DFT results

We ran r2SCAN on a Si dangling bond (backed by three Si) near the interface of HfO2 on Si(001) (0.7 Å into the Si from interface 2, the lower (001) face of Si against HfO2, total charge 0, reaction: Si• + H2S → Si-SH + H) (remark: one path at one site in one model; the released atom ends up bonded, not free; the reactants have a lower arrangement; not checked against measurements) and found that its reaction energy (final less initial state) is -0.78 eV. We ran RPBE on a dangling bond of N3≡Ga• type near the SiO₂ interface with both polar faces of Al₀.₂₅Ga₀.₇₅N (0.6 Å into the Al0.25Ga0.75N from interface 1, the metal face, (0001), of Al0.25Ga0.75N against SiO2, total charge 0, reaction: among the atoms of Ga-H + H′2, a step that breaks Ga-H and H-H and forms Ga-O and H-H) (remark: one path at one site in one model; the H2 is bound to the site; the products have a lower arrangement; not checked against measurements) and found that its reaction energy (final less initial state) is 0.45 eV. When a Si dangling bond back-bonded to three C atoms near the interface of SiO₂ on the polar (0001) and (000-1) faces of 4H-SiC (0.8 Å into the 4H-SiC from interface 1, the Si face, (0001), of 4H-SiC against SiO2, total charge 0, reaction: among the atoms of Si-H + H2S, a step that breaks Si-H and S-H and forms Si-H, Si-S and O-H) is calculated with HSE06 (remark: one path at one site in one model; not checked against measurements), the reaction energy (final less initial state) is 0.90 eV. We ran RPBE on a regular Hf-O bond near the interface of HfO2/nitrided SiO2 on Si(001) (1.1 Å into the amorphous SiO2 from interface 2, the first interface of SiO2 with HfO2, total charge 0, reaction: Hf-O + HF → Hf-F + H-O) (remark: one path at one site in one model; may include a change elsewhere in the stack; the end is hardly a minimum; not checked against measurements) and found that its reaction energy (final less initial state) is 1.99 eV. When a Ge dangling bond (backed by three Ge) near the interface of SiO2 on Ge(001) (1.1 Å into the Ge from interface 2, total charge 0, reaction: Ge• + H2O → Ge-OH + H) is calculated with HISS (remark: one path at one site in one model; the released atom ends up bonded, not free; not checked against measurements), the reaction energy (final less initial state) is 1.13 eV.